| crystal | case | functional | remark | result |
|---|---|---|---|---|
| (001) facet of monoclinic-phase HfO2, fluorinated to 7.6 bridging F per nm² | Cl atom (bonded to B, and to Hf of the surface) of intact adsorbed BCl3, surface concentration Γ = 0.95 nm⁻² | r2SCAN+rVV10 | one of several forms of this termination; the surface is metastable, as it has a lower form; partly dissociated, with a bond stretched by over 18% | d_Cl-B 2.12 Å; Cl–Hf(surf) bond length 2.55 Å; vertical distance above the highest heavy atom of the adsorbate-free surface 1.5 Å |
| bare wurtzite ZnO(10-10) surface | Cl atom (in BCl2; bonded to B, and to Zn of the surface) of reacted BCl3 (split into BCl2 (on O and Zn) and Cl (on Zn)), surface concentration Γ = 0.75 nm⁻² | r2SCAN+rVV10 | other products may be lower | d_Cl-B 1.82 Å; Cl–Zn(surf) bond length 2.53 Å; vertical distance above the highest heavy atom of the adsorbate-free surface 2.0 Å |